Relaxed structures from a DFT study of these cases:
- bulk polar (Pca21) Hf0.5Zr0.5O2; ordered alloy, stress-free
- bulk bcc V; stress-free
- a shorted capacitor of polar (Pca21) Hf0.5Zr0.5O2 (001) between V(111) electrodes; 8 cation planes thick, ordered alloy, bcc V strained to fit the film, abrupt single-domain model

They can include metastable forms, forms that only their symmetry keeps from distorting, and reference structures, such as a clean host or a free molecule. Many lattices were held, and may come from another functional. Learned potentials proposed many of the starting structures, and made any amorphous part.

A periodic stack of film and electrode (24 Hf, 96 O, 50 V and 24 Zr atoms), relaxed in r2SCAN+rVV10 with its third lattice vector free:
194
Lattice="5.2469 5.0351 0 -5.2423 10.0702 0 0.289 -3.5334 29.1376" pbc="T T T"
O -1.944 10.911 0.335
O 3.343 5.858 0.625
O 0.733 6.672 0.644
O 0.69 11.607 0.629
O 0.753 1.558 0.686
O -1.845 5.914 0.667
O -1.195 3.52 1.06
O 1.371 4.02 1.143
O -3.85 8.952 1.055
O -1.178 8.608 1.197
O 1.428 9.016 1.184
O -1.244 13.568 1.194
Hf 0.188 2.593 2.421
Zr -2.468 9.965 2.379
Hf 0.176 12.642 2.421
Zr -2.438 4.926 2.463
Zr 2.805 4.919 2.469
Hf 0.193 7.642 2.462
O 1.958 1.623 3.096
O 4.578 5.925 3.133
O -3.309 6.638 3.118
O 1.949 6.649 3.133
O -0.7 10.947 3.083
O -0.663 5.934 3.156
O -4.007 9.011 3.639
O -1.366 3.552 3.669
O 3.888 3.551 3.715
O 1.232 3.953 3.692
O -1.391 8.614 3.69
O 1.231 8.999 3.714
Hf -0.151 -0.119 4.959
Zr 2.467 2.576 4.975
Hf -0.151 4.926 4.966
Zr -2.777 7.615 4.962
Zr 2.471 7.611 4.98
Hf -0.171 9.959 4.958
O -1.92 5.893 5.629
O 3.334 5.889 5.635
O -1.919 10.93 5.636
O 0.685 11.669 5.638
O 0.695 1.589 5.656
O 0.704 6.625 5.67
O -1.206 3.551 6.217
O 4.04 3.553 6.235
O 1.395 3.956 6.22
O -1.204 8.585 6.223
O -3.848 8.992 6.203
O 1.391 8.997 6.23
Hf 0.183 2.59 7.492
Zr -2.441 4.937 7.5
Zr 2.807 4.928 7.501
Hf 0.186 7.638 7.498
Zr -2.439 9.966 7.501
Hf 0.186 12.657 7.491
O -3.286 6.668 8.136
O -0.676 0.888 8.194
O 1.948 1.625 8.15
O -0.663 5.925 8.184
O 1.951 6.659 8.166
O -0.667 10.953 8.182
O 1.235 3.964 8.749
O -4.008 9.002 8.745
O -1.363 3.558 8.751
O 3.879 3.557 8.762
O -1.361 8.593 8.756
O 1.235 9.006 8.765
Hf -0.153 -0.126 10.021
Zr 2.467 2.571 10.031
Hf -0.154 4.924 10.017
Zr -2.77 7.617 10.032
Zr 2.468 7.623 10.02
Hf -0.171 9.959 10.039
O 0.675 1.602 10.69
O -1.923 5.88 10.672
O 3.335 5.907 10.726
O 0.711 6.622 10.722
O -1.944 10.911 10.671
O 0.689 11.686 10.665
O -1.217 3.554 11.288
O 4.035 3.552 11.296
O 1.392 3.963 11.275
O -1.216 8.571 11.294
O -3.849 8.999 11.281
O 1.393 8.987 11.29
Hf 0.172 2.576 12.527
Hf 0.201 12.648 12.529
Zr -2.428 4.909 12.559
Zr 2.796 4.944 12.551
Hf 0.186 7.627 12.552
Zr -2.439 9.956 12.606
O -3.263 6.666 13.131
O -0.615 10.885 13.101
O 1.935 1.65 13.165
O -0.643 5.892 13.22
O -0.662 0.89 13.307
O 1.933 6.627 13.296
O 3.892 3.549 13.824
O 1.23 3.934 13.794
O -1.337 8.513 13.833
O -4.013 9.004 13.803
O 1.251 8.984 13.824
O -1.356 3.537 13.853
Zr 2.476 2.617 15.046
Zr -2.809 7.514 15.048
Hf -0.209 -0.19 15.111
Hf -0.163 4.933 15.075
Zr 2.464 7.642 15.137
Hf -0.189 9.939 15.053
O -2.036 10.823 15.353
O 0.618 11.655 15.574
O -1.911 5.864 15.705
O 3.432 5.971 15.787
O 0.74 6.593 15.913
O 0.955 1.316 16.191
O 1.338 3.989 16.264
O -3.981 8.794 16.288
O -1.176 3.538 16.417
O 3.921 3.54 16.379
O 1.339 9.052 16.359
O -1.343 8.684 16.467
Zr -2.799 10.084 17.32
Hf 0.147 7.741 17.546
Hf 0.283 2.696 17.6
Zr 2.767 5.092 17.716
Hf 0.129 12.672 17.652
Zr -2.395 4.719 17.761
O -1.25 11.243 17.864
O -3.795 6.164 18.204
O -1.157 6.388 18.317
O -0.852 1.214 18.389
O 1.943 3.399 18.635
O 1.65 0.775 19.174
V -0.13 -0.243 19.494
V -2.609 7.053 19.534
V 3.733 1.089 19.74
V 1.771 7.816 19.734
V 0.519 4.11 19.882
V -1.161 2.192 20.121
V -0.227 6.324 20.128
V 0.992 10.38 20.075
V 3.125 3.398 20.208
V -3.086 9.206 20.306
V 0.317 -2.447 21.035
V 1.318 1.594 21.026
V -1.936 4.629 21.009
V -0.743 8.652 20.97
V 2.421 5.613 21.128
V -0.328 -0.082 21.949
V -2.504 6.948 21.991
V 1.667 7.971 21.975
V 3.839 0.947 22.073
V 0.612 3.901 22.077
V -0.071 6.306 22.749
V 2.114 -0.771 22.815
V -1.08 2.19 22.803
V 3.145 3.305 22.792
V 1.021 10.323 22.78
V 0.403 -2.452 23.603
V 1.363 1.604 23.639
V -1.759 4.598 23.555
V -0.72 8.683 23.633
V 2.461 5.565 23.659
V 1.75 7.954 24.393
V -0.265 -0.145 24.513
V 3.842 0.965 24.465
V 0.622 3.906 24.526
V -2.393 6.967 24.487
V 3.118 3.299 25.217
V -0.027 6.289 25.229
V 2.147 -0.802 25.32
V -4.08 5.259 25.438
V -1.004 2.137 25.46
V -1.766 4.502 26.076
V 0.465 -2.621 26.176
V 1.334 1.554 26.227
V 2.555 5.411 26.21
V -0.791 8.926 26.258
V 1.748 7.76 26.6
V 3.599 1.602 26.839
V -0.368 -0.604 26.867
V 0.358 3.82 26.96
V -2.078 6.856 26.991
O -0.091 7.266 27.115
O -3.842 6.239 27.447
O 1.166 0.166 27.742
O -1.217 5.113 27.842
O 1.453 5.207 27.811
O -1.06 10.135 27.832
Zr 2.705 -0.905 29
Hf 5.378 1.405 29.117
Hf 0.175 1.489 29.071
Zr -2.48 3.957 29.058
Zr 2.827 4.056 29.053
Hf 0.179 6.351 29.075
